First-principles data

## K2PtC2 in P-3m1, +1.8% shear strain between [11-20] and [1-100]
PET-MAD-S 1.6 (machine-learned potential) results
energy relative to the unstrained cell: 0.255 meV/atom
shear stress: 0.199 GPa

## Mo2Te3S, two-dimensional structure, +1.2% biaxial strain in its plane
optB88-vdW results
energy relative to the unstrained cell: 3.592 meV/atom
mean in-plane stress, positive in tension: 1.331 N/m